Simulation summary

With r²SCAN, we obtain for BaMg4AgZn2 (space group No. 166) a spectral width of the indefinite-permittivity range of 0.00 eV and an absorptive part ε_2 of the interband dielectric function averaged from 800 to 2500 nm of 42.
With r²SCAN, we obtain for AgVAsO6 (space group No. 15) an average Bader charge of Ag of 1.17 e, an average Bader charge of V of 2.36 e, an average Bader charge of As of 2.89 e and an average Bader charge of O of -1.07 e.
With r²SCAN, we obtain for Sr3MgPd8 (space group No. 160) an unscreened intraband plasma energy of 3.28 eV, a minimum Drude plasma frequency over polarization directions of 3.20 eV, an energy of the lowest plasmon mode of 8.52 eV, a −ε′/ε″ (633 nm) of 0.37, an opaque-surface solar absorptance α_sol of 42 % and a light transmittance τ_v of a 10 nm layer of 31 %.
With r²SCAN, we obtain for Ti3Al4C6 (space group R-3m) an average volume per atom of 10.8 Å³ per atom.
With r2SCAN+rVV10, we obtain for Rb3Tl3CaBr8 (space group No. 166) a V_zz at the Rb nucleus of 2.22 ×10²¹ V/m², a η of the EFG at Rb of 0.98, a magnitude of C_Q(Rb) of 7.16 MHz, a highest NQR transition frequency for Rb of 4.12 MHz, a V_zz at the Tl nucleus of 4.76 ×10²¹ V/m² and a η of the EFG at Tl of 0.55.
With r²SCAN, we obtain for Eu2PtH4 (space group I4/mmm) a magnetic moment at the Eu site of 6.57 μ_B.
With r2SCAN+rVV10, we obtain for ordered Rb1.5Li0.5PuS3 (space group No. 12) a spontaneous magnetization of 0.29 T.
With r²SCAN, we obtain for Fr2Pu2O7 (space group C2/m) a net spin moment of 0.36 μB/atom.
Calculations on CaPt6Al12 (space group No. 166) with r²SCAN yield a shortest Pt–Al bond length of 2.51 Å and a shortest Ca–Al bond length of 3.19 Å.
Calculations on BaGa2O4 (space group Cc) with HSE06 yield a calculated band gap of 4.68 eV.
With r2SCAN+rVV10, we obtain for La3AuO (space group No. 62) a plasma frequency of 2.05 eV, a root-mean-square Fermi velocity of 2.64 ×10⁵ m/s, a ρλ of 32.8 ×10⁻¹⁶ Ω m², a min. plasma freq. of 1.86 eV, a ħω_p (max) of 2.17 eV and a resistivity–mean free path product along the best axis of 29.8 ×10⁻¹⁶ Ω m².
With r²SCAN, we obtain for Mn7SnN2 (space group No. 123) a real relative permittivity (n² − k²) at 633 nm of 1.9 and an imaginary part of the dielectric function at 633 nm of 17.
With r²SCAN, we obtain for ordered Ba0.5Sr0.5GaSi (space group No. 164) a calculated band gap of 0.00 eV.
With r²SCAN, we obtain for Ti8AuSn2 (space group C2/m) a Sn 5p PDOS per atom integrated over occupied states of 3.3 and a Sn 5p-band center vs. E_F (occupied states) of -3.02 eV.
With r²SCAN, we obtain for Ta3Mn3N (space group No. 109) a D(E_F) with spin-orbit interaction of 0.42 per eV per atom and an E_coh (SOC) of 5.80 eV per atom.
With r²SCAN, we obtain for ScVC2 (space group No. 194) an unscreened intraband plasma energy of 4.48 eV, a minimum Drude plasma frequency over polarization directions of 3.55 eV, an energy of the lowest plasmon mode of 11.80 eV, an opaque-surface solar absorptance α_sol of 49 %, a light transmittance τ_v of a 10 nm layer of 42 % and a spectral width of the indefinite-permittivity range of 0.00 eV.
With HSE06, we obtain for Tl2NpBr6 (space group P-31m) a calculated band gap of 2.17 eV.
Calculations on VPt6Sb (space group No. 123) with r²SCAN yield a logarithmic volume derivative of the magnetic moment of 0.31 and a bulk modulus of elasticity of 220 GPa.
Calculations on Ag2CuPuCl8 (space group No. 2) with r2SCAN+rVV10 yield a net spin moment of 0.00 μB/atom.
With r2SCAN+rVV10, we obtain for C12H16ClN5O2S (space group No. 2) an average Bader charge of C of 0.32 e, an average Bader charge of H of 0.18 e, an average Bader charge of O of -1.27 e, an average Bader charge of N of -0.92 e, an average Bader charge of S of 1.26 e and an average Bader charge of Cl of -0.76 e.
With r²SCAN, we obtain for ScCrZn4 (space group No. 216) a color coordinate L* of 82, a colour parameter a* of 0.00, a yellowness (b*) of 10 and a C* of 10.
Calculations on PdCuAl2 (space group No. 123) with r²SCAN yield an unscreened intraband plasma energy of 7.40 eV, an energy of the lowest plasmon mode of 17.31 eV, an opaque-surface solar absorptance α_sol of 34 %, a light transmittance τ_v of a 10 nm layer of 22 %, a spectral width of the indefinite-permittivity range of 0.00 eV and an absorptive part ε_2 of the interband dielectric function averaged from 800 to 2500 nm of 11.
With r²SCAN, we obtain for BaPtGa4 (space group No. 51) a color coordinate L* of 79, a colour parameter a* of 0.00, a yellowness (b*) of -2 and a C* of 2.
With r2SCAN+rVV10 shifted to the HSE06 gap, we obtain for Tl2CaTa2O7 (space group No. 12) a refractive index at 589 nm in a direction 43° from the a axis of 2.29, a n_b(589 nm) of 2.33 and a n at 589 nm along the indicatrix axis 33° from the crystallographic c axis of 2.40.